{"compound": "a-SiO₂ (normal density, bond-switching model)", "system": "reaction Si-O + HCl → Si-Cl + H-O of one molecule with one Si-O bond, at one typical 1.61 Å bond of the attacked SiO4 unit, leaving O shared by 2 Si with a bond angle of 146°, product-state values", "method": "r2SCAN+rVV10", "remark": "the glass is a bond-switching model; the attacked bond doesn't fully break", "net atomic charge on the attacked Si (Bader) [e]": 3.20, "Bader effective charge of the departing O atom [e]": -1.47, "Bader charge q of the Cl from the incoming molecule [e]": -0.74, "Bader charge on the transferred H atom [e]": 0.66}